{"compound": "CdIn2SnAs4", "space_group": "I-42m", "method": "PET-OMat-S (machine-learned potential)", "Voigt–Reuss–Hill shear modulus [GPa]": 22.73, "Hill Young's modulus EH [GPa]": 58.55, "elastic stiffness coefficient c11 [GPa]": 65.34, "elastic stiffness coefficient c12 [GPa]": 36.14, "elastic stiffness coefficient c13 [GPa]": 36.53, "elastic stiffness coefficient c33 [GPa]": 65.12}
{"compound": "K2NaPb2Cl8", "space_group": "P-1", "method": "PET-MAD-S 1.6 (machine-learned potential)", "Voigt–Reuss–Hill shear modulus [GPa]": 5.84, "Hill Young's modulus EH [GPa]": 14.27, "highest zone-center phonon frequency of the computed cell [cm^-1]": 199.6, "mixing energy relative to K3Pb2Cl8 and Na3Pb2Cl8 in the P-1 structure [meV/atom]": -1.761, "VRH Poisson's ratio": 0.222, "longitudinal acoustic velocity (polycrystalline average) [km s⁻¹]": 2.420}
{"compound": "Zr3TaAl2C2", "space_group": "Cm", "method": "SevenNet-0 (machine-learned potential)", "Voigt–Reuss–Hill shear modulus [GPa]": 48.12, "Hill Young's modulus EH [GPa]": 128.1, "highest zone-center phonon frequency of the computed cell [cm^-1]": 596.4, "mixing energy relative to Ta2AlC and Zr2AlC in the P63/mmc structure [meV/atom]": -1.944, "VRH Poisson's ratio": 0.331, "longitudinal acoustic velocity (polycrystalline average) [km s⁻¹]": 5.375}
{"compound": "SnNi2SeS2", "space_group": "C2/m", "method": "SevenNet-l3i5 (machine-learned potential)", "Voigt–Reuss–Hill shear modulus [GPa]": 18.14, "Hill Young's modulus EH [GPa]": 47.10, "highest zone-center phonon frequency of the computed cell [cm^-1]": 322.7, "mixing energy relative to SnNi2Se3 and SnNi2S3 in the P-3m1 structure [meV/atom]": -4.029, "VRH Poisson's ratio": 0.298, "longitudinal acoustic velocity (polycrystalline average) [km s⁻¹]": 3.397}
{"compound": "CsK2Br3", "space_group": "I4/mmm", "method": "HSEsol", "Voigt–Reuss–Hill shear modulus [GPa]": 6.93, "Hill Young's modulus EH [GPa]": 17.85, "elastic stiffness coefficient c11 [GPa]": 22.70, "elastic stiffness coefficient c12 [GPa]": 14.90, "elastic stiffness coefficient c13 [GPa]": 4.51, "elastic stiffness coefficient c33 [GPa]": 33.28}
{"compound": "OsInO4", "space_group": "P21/c", "method": "MACE-MPA-0 (machine-learned potential)", "Voigt–Reuss–Hill shear modulus [GPa]": 66.24, "Hill Young's modulus EH [GPa]": 175.9, "highest zone-center phonon frequency of the computed cell [cm^-1]": 628.3, "VRH Poisson's ratio": 0.328, "longitudinal acoustic velocity (polycrystalline average) [km s⁻¹]": 5.547, "polycrystalline transverse sound velocity [km s⁻¹]": 2.809}
{"compound": "Zr8C5N3", "space_group": "R-3m", "method": "PET-OMAD-S (machine-learned potential)", "Voigt–Reuss–Hill shear modulus [GPa]": 154.4, "Hill Young's modulus EH [GPa]": 377.2, "elastic stiffness coefficient c11 [GPa]": 423.4, "elastic stiffness coefficient c12 [GPa]": 116.2, "elastic stiffness coefficient c13 [GPa]": 138.9, "elastic stiffness coefficient c33 [GPa]": 397.9}
{"compound": "MnBeTe2", "space_group": "Cm", "method": "DFT-PBEsol", "remark": "not the ground state", "Voigt–Reuss–Hill shear modulus [GPa]": 19.73, "Hill Young's modulus EH [GPa]": 52.32, "highest zone-center phonon frequency of the computed cell [cm^-1]": 455.4, "maximum local spin moment [μB]": 4.363, "VRH Poisson's ratio": 0.326, "longitudinal acoustic velocity (polycrystalline average) [km s⁻¹]": 3.865}